Computed values

polar orthorhombic (Pca21) ZrO2 with Al on 3.12% of the cation sites, Ga on 3.12% of the cation sites and compensating vacancies on 1.56% of the O sites, stress-free, one quasi-random Zr30AlGaO63 cell, uniform polarization reversal with oxygen crossing the cation planes, through Pbcm
functional: r2SCAN+rVV10
mean travel of the anions relative to the cations: 0.770 Å
effective charge of an anion over its travel: -2.01 e

tantalum at the symmetric [001] tilt boundary Σ13 (510) of bcc molybdenum, substitutional (Mo replaced), solute loading 3.95 atoms per nm²
functional: DFT-r2SCAN
shortest Ta-Mo distance: 2.93 Å
shortest Ta-Ta distance: 3.15 Å
Bader charge of the Ta solute: 0.65 e
expansion normal to the boundary, relative to the clean one: 0.08 Å

hydroxylated monoclinic ZrO2(-111), with 4.5 bridging OH per nm², reaction MoCl5 → MoCl4* + Cl* at a full inhibitor layer of butanethiol (bound by BuSH + OH* → C4H9S* + H2O; 3.0 per nm²), less one molecule per cell,, 1.33 nm² cell, gas at 10 Pa
functional: transition-state theory on rev-vdW-DF2//r2SCAN+rVV10
remark: not checked against measurements; from a constrained structure, not a true saddle; the true top may be higher; with estimated vibrations
log10 of the rate constant of the reaction from the adsorbed state in s⁻¹ (400 °C): 4.9

reaction AlH3(N(CH3)3)* → AlH2(N(CH3)3)* + H* on Ir(111) precovered with 11.6 F per nm², simulation cell of 1.03 nm² in the surface plane
functional: harmonic transition-state theory on optB88-vdW//rev-vdW-DF2
remark: the same calculation in rev-vdW-DF2 missed its lab check on clean surfaces' barriers; it may split as it lands; the saddle has no imaginary mode on a rigid slab; may be too fast, as any rise to the separated fragments isn't counted
log10 of the forward rate constant in s⁻¹ (200 °C): 10.6
log10 of the forward rate constant in s⁻¹ (300 °C): 10.9
log10 of the forward rate constant in s⁻¹ (400 °C): 11.1

Si₂H₆ fragmentation from the adsorbed state to give 2 SiH₃* on Si-terminated, (210)-oriented TiSi (cell edges b < c < a)
functional: harmonic transition-state theory on rev-vdW-DF2
remark: this method missed its lab check on barriers; an adsorbate has partly split
log10 of the forward rate constant in s⁻¹ (200 °C): 7.4
log10 of the forward rate constant in s⁻¹ (300 °C): 8.4
log10 of the forward rate constant in s⁻¹ (400 °C): 9.1

diamond-cubic Ge (Fd-3m), C on Ge's site next to Si on Ge's site, at the measured lattice, charge 0, atom: Si with 1 C at 1.98 Å and 3 Ge at 2.46 Å, part of the defect
functional: HSE06 ΔSCF on r2SCAN geometries
remark: such values missed their lab check; one k-point can split like atoms by about 0.3 eV; the frozen core may make Si's shifts 10 to 20% too large
core-level Si 2p binding-energy shift (relative to Si on Ge's site at charge 0): 0.53 eV

Si(100)-(2×1), with one H on each dimer atom, etch step (*Si)2Si(OH)2 + H2O(g) + NH3(g) → (*Si)Si(OH)3 + *SiH + NH3(g) (H2O breaking the Si-Si back bond, with NH3 as the proton's relay; once the site has reacted with 1 H2O), 1.18 nm² cell
functional: r2SCAN+rVV10
zero-point correction to the co-adsorption energy of both molecules before reaction: 0.20 eV
zero-point correction to the reaction energy (from the separated reactants to the separated products): 0.02 eV

Ti-alloyed polar Pca2₁ Hf₀.₅Zr₀.₅O₂ with Ti on 6.25% of cation sites, (111) film, +2% biaxial strain, one Hf₁₅Zr₁₅Ti₂O₆₄ SQS, lowest-barrier unconstrained switching path found, 32 f.u.
functional: r2SCAN+rVV10
remark: not checked against measurements
switching barrier: 34.7 meV per formula unit

amorphous InGaZnO₄ generated with a cooling rate of 270 K/ps, O atom (bonded to 3 In and 1 Zn at 2.05 to 2.34 Å), pristine, quenched model 7
functional: HSE06 on r2SCAN geometries
remark: such values missed their lab check; a learned potential made the glass
quadrupole coupling C_Q of ¹⁷O: 2.34 MHz

S at the Σ13 (431)[-111] symmetric tilt grain boundary in fcc Cu, one solute atom per 0.98 nm²
functional: RPBE
remark: only its sign in r2SCAN was checked against measurements
Rice-Wang change in the work of separation per solute atom (negative if embrittling) (solute at its most stable site on either fracture surface): -1.36 eV

2H-tungsten(IV) sulfide (#194), substitutional C impurity at the S site, 2H polytype, at the measured lattice, charge 0, atom: S with 3 W at 2.39 to 2.41 Å, 4.0 Å from the defect
functional: DFT-r2SCAN
Bader charge of S (ground state): -0.70 e
change in the Bader charge of S (from the perfect crystal): -0.01 e

first transition state in the aqueous cleavage of the Si-C bond of SiF3-CH3 (a cluster model of a low-k organosilicate) by HF with H3O⁺, 3 further explicit waters, etchant at 1 mol/L, its parts already together, associative path; at this point: Si-F forms
functional: ωB97M-V/SMD//B3LYP-D4
Si-C Wiberg bond order (bond to the leaving group): 0.83
intrinsic atomic orbital charge on the central Si: 1.97 e
intrinsic atomic orbital charge on the leaving C: -0.94 e
Si-F Wiberg bond order (forming bond): 0.21

gaseous InH(OMe)2, name: hydridodimethoxoindium
functional: binary-encounter-Bethe (BEB) theory on Hartree-Fock orbitals with an ωB97M-V threshold
remark: not checked against measurements
peak total electron-impact ionization cross section: 13.3 Å²
electron energy at the peak of the ionization cross section: 84 eV

cadmium(II) telluride (CdTe) (#216), H in an interstitial site at the intrinsic (111) stacking fault, net charge +1 e
functional: HSE06 on r2SCAN geometries
remark: not checked against measurements
segregation energy (on the lowest site in the fault, negative if bound, from the side of the polar fault on which the guest's energy is lower): -0.026 eV

the gas-phase dissociative electron attachment e⁻ + RuO2F → RuO2 + F⁻
functional: ωB97M-V//ωB97X-D3(BJ)
remark: not checked against measurements
thermochemical threshold energy at 0 K: 0.53 eV

substrate-free HfO₂ film 6 cation layers thick, cut parallel to the (001) plane of the monoclinic P21/c crystal, HCl adsorbed on both faces, 2 per 26 Å² on each
functional: r2SCAN+rVV10
remark: not checked against measurements
spacing between cation layers 1 and 2 (counted from the surface, mean of both faces): 2.625 Å
spacing between cation layers 2 and 3 (counted from the surface, mean of both faces): 2.614 Å
spacing between cation layers 3 and 4 (counted from the surface, mean of both faces): 2.612 Å

isolated system of one neutral yttrium atom and one neutral iridium atom, ΔE = E_pair − ΣE_atom, lowest electronic state identified
functional: scalar-relativistic r2SCAN
remark: not checked against measurements; lacks spin-orbit coupling, which matters here
interaction energy (1.8 Å apart): -2.653 eV
interaction energy (2 Å apart): -5.260 eV

zirconium(III) nitride (ZrN) (#225)
functional: DFT-r2SCAN
mean Bader charge of Zr: 1.96 e
mean Bader charge of N: -1.96 e

gallium zinc oxide (amorphous, 1 Ga per 5 Zn), O atom (bonded to 2 Ga and 1 Zn; 3.55 Å from the defect) at an O vacancy (charge +2; the missing O was bonded to 1 Ga and 2 Zn; nearest metals Zn at 2.3 Å, Zn at 2.6 Å, Zn at 2.7 Å, Zn at 2.7 Å and Ga at 3.1 Å)
functional: HSE06 on r2SCAN geometries
remark: such values missed their lab check; a learned potential made the glass; includes a lasting rearrangement of the glass
quadrupole coupling C_Q of ¹⁷O: 5.53 MHz

gas-phase ion-pair formation e⁻ + c-C4HF7 → c-C4F7⁺ + H⁻ + e⁻, parent molecule: heptafluorocyclobutane
functional: r2SCAN-D4//ωB97X-D3(BJ)
remark: not checked against measurements
thermochemical threshold energy at 0 K: 13.43 eV

gaseous Al(EtCp), name: (ethylcyclopentadienyl)aluminium
functional: ωB97X-D3(BJ)
zero-point energy: 3.850 eV

reaction Al(EtCp)(CH3)2* → Al(CH3)2* + (EtCp)* on Al/Ir-terminated IrAl(110)
functional: r2SCAN+rVV10//rev-vdW-DF2
remark: the same calculation in rev-vdW-DF2 missed its lab check
activation barrier from the adsorbed reactant: 0.80 eV
energy of the transition state relative to the gas-phase reactant: -2.94 eV

the gas-phase dissociative electron attachment e⁻ + n-C4F9 → 1-C4F8⁻ + F, parent molecule: nonafluorobutyl radical
functional: PBE0-D3(BJ)//ωB97X-D3(BJ)
remark: not checked against measurements
thermochemical threshold energy at 0 K: 2.06 eV

otherwise hydrogen-terminated 4H-SiC(0001̄) surface with steps one bilayer high, reaction SiH2Cl2(g) → SiHCl2* + H* (dissociative adsorption; SiHCl2 goes to the C atom and H to the Si atom) at an atom of a step's edge and a top atom bonded to it (bare Si and bare C), 2.62 nm² slab cell
functional: r2SCAN+rVV10
length of the new Si-C bond in the product: 1.84 Å
length of the new H-Si bond in the product: 1.49 Å